Computed values

211 MAX phase AlCNb2, dilute-limit Cu incorporation
functional: DFT (r2SCAN)
remark: it replaces Al; with a chemical potential of -0.49 eV for the replaced atom
heat of solution ΔH_sol from the pure element: 0.92 eV

SrPtIn4 (Cmcm), (112) surface, ending in In over Pt
functional: DFT (r2SCAN)
γ_surf: 0.73 J/m2

cubic Ag2InMg (Fm-3m, No. 225), V_Mg^{×} defect, under magnesium-rich conditions
functional: DFT (r2SCAN)
defect formation energy: 0.75 eV

CrPSe3S (C2/m), (001) surface, ending in 2 Se over Se
functional: r²SCAN+rVV10
outward relaxation of surface Se atoms relative to the slab center: 0.02 Å